We ran PBE0-D3(BJ) on gaseous AgCl and found that its molecular dipole is 5.67 D, its E_HOMO is -7.58 eV, its calculated HOMO/LUMO gap, ΔEH-L is 4.43 eV, its zero-point energy (ZPE) is 2.0 kJ/mol, its standard absolute molar entropy, 298 K is 246 J/(mol K) and its ω of the strongest IR band (harmonic) is 333 cm^-1. When the reaction Ru(C6H6)(chd)* → Ru(cyclo[CH2CHCHCHCHCH])(C6H6)* + H* on Ru(0001) precovered with 1.3 chd per nm² (1.59 nm² cell, chd: 1,3-cyclohexadiene) is calculated with optB88-vdW//rev-vdW-DF2 (remark: the same calculation in rev-vdW-DF2 missed its lab check on clean surfaces' barriers; the search may have missed a lower arrangement of the layer; any barrier to entering the layer is left out), the transition-state level on the energy profile, with the gas-phase reactant as zero is -0.38 eV. When the reaction 3 Ir(acac)3(g) + 10 SiH2I2(g) → Ir3Si5(s) + 5 SiI4(g) + 9/2 CH3CHCH2(g) + 9 CH2CO(g) + 9/2 C2H4(g) + 9/2 CO2(g) + 10 H2(g) (acac: acetylacetonate) is calculated with optB88-vdW//rev-vdW-DF2 (remark: this method missed its lab check, putting depositions too far uphill), the electronic energy change of the reaction, ΔE is 10.23 eV, the ΔG_rxn (200 °C, each gas at 1 bar) is -9.12 eV, the ΔG_rxn (300 °C, each gas at 1 bar) is -12.71 eV and the ΔG_rxn (400 °C, each gas at 1 bar) is -16.28 eV. When a complex of an interstitial hydrogen atom and a nitrogen substitutional on oxygen in ZnO (lowest-energy structure taken separately for each charge) is calculated with DD-r2SCAN (remark: not checked against measurements), the Ω_rel at q = 0 is 3.0 Å³, the slope of the defect formation energy versus biaxial strain in the (001) plane (tensile positive) for charge state 0 is -3 meV/%, the strain derivative of the defect formation energy for uniaxial stress along [100] (tensile strain positive), charge state 0, minimum over defect orientations is -27 meV/% and the strain derivative of the defect formation energy for uniaxial stress along [100] (tensile strain positive), charge state 0, maximum over defect orientations is 13 meV/%.